Computed values

Formula & Space group & Case & Functional & Result \\
\hline
triclinic Nb2MoO8 & P1 & - & r²SCAN & longest O–X distance (X = first-shell neighbor) 2.180 Å \\
TiO2(B) & - & ε_[010] = -0.5%, uniaxial & r²SCAN & longest O–X distance (X = first-shell neighbor) 2.135 Å; strain averaged over the two transverse directions 0.161 % \\